Computed values

At the HSE06 level, a Sr dopant on a La site next to an O vacancy defect (Sr_{La}–Vac_{O}) in hexagonal lanthanum(III) oxide in P-3m1, no. 164 (charge 0, spin 1/2, on the O site with 6 La at a mean 2.73 Å, about Cs symmetry, nucleus: Sr with 6 O at 2.38 to 2.87 Å, part of the defect, 5.65 Å from the atom with the most spin) shows a f-electron spin density integrated over the atomic PAW sphere of 0.001 electrons. According to HSE06, a C dopant on an O site next to a Cl dopant on an O site (C_{O}–Cl_{O}) in m-zirconium oxide (charge 0, spin 1/2, on the O site with 4 Zr at a mean 2.21 Å and the O site with 3 Zr at a mean 2.09 Å, about C1 symmetry, nucleus: Zr with 6 O at 2.07 to 2.36 Å and 1 C at 2.21 Å, 2.21 Å from the atom with the most spin) (remark: this charge is never the stable one) has a f-electron spin density integrated over the atomic PAW sphere of 0.002 electrons.